Calculations on Au2In3Ag (P-4m2) with DFT-r2SCAN yield a volume per atom of 22.8 Å^3/atom.
With r²SCAN+D3(BJ)-ATM, we obtain for AuRb$_2$Cs$_3$Sb$_2$ (R-3m) a reciprocal of the direction-averaged inverse hole effective mass of 1.009 m₀.
Calculations on YLaKRbO$_4$ (P2/m) with CAM-B3LYP yield a bulk elastic modulus of 79 GPa.
With optB88-vdW, we obtain for Mo$_2$WSe$_2$Te$_4$ (P3m1) ((0001) biaxial strain, ε = -1%) a volume per atom of 25.4 Å^3/atom.
Calculations on BiHgZn$_2$I$_3$ (Pm) with TASK (remark: doubtful: the gap is so narrow that the bands may be inverted) yield an electron effective mass of 0.07 m₀.
Calculations on Cd$_2$Al$_3$ZnCa$_3$ (P-62m) with DFT-PBEsol yield a second-order elastic constant C$_{33}$ of 96.96 GPa, a second-order elastic constant C$_{44}$ of 50.14 GPa, a ν$_H$ of 0.218, an isotropic aggregate V$_P$ of 4.893 km s⁻¹, a transverse wave speed c$_T$ in a polycrystalline solid of 2.938 km s⁻¹ and a Debye temperature Θ$_D$ from the average sound velocity of 343.8 K.
With r²SCAN+D3(BJ), we obtain for ZrIrCuZn (I-4m2) (on the lattice of ZrIrPtZn) an average DOS within approximately ±0.2 eV of the Fermi level of 0.567 states/eV per atom and a Fermi-surface average of v$_F$ of 3.301 10⁵ m/s.
With rVV10, we obtain for CdPdTi$_6$ (Pm-3) an average DOS within approximately ±0.2 eV of the Fermi level of 1.441 states/eV per atom.
With DFT-r2SCAN, we obtain for FeB$_4$ (Immm) an average DOS within approximately ±0.2 eV of the Fermi level of 0.183 states/eV per atom.
With DFT-PBEsol, we obtain for MoNbCN (P-6m2) a volume per atom of 10.5 Å^3/atom.
With DFT-PBEsol, we obtain for CuRuMoW (Pmm2) a ΔE$_f$ of 0.15 eV/atom.
Calculations on Ag$_2$PbS$_2$ (P-3m1) with DFT (LDA) yield a G$_{VRH}$ of 22.98 GPa, a polycrystalline Young's modulus (Hill) of 62.83 GPa, a second-order elastic constant C$_{11}$ of 109.9 GPa, a second-order elastic constant C$_{12}$ of 65.40 GPa, a second-order elastic constant C$_{13}$ of 62.71 GPa and a second-order elastic constant C$_{33}$ of 108.2 GPa.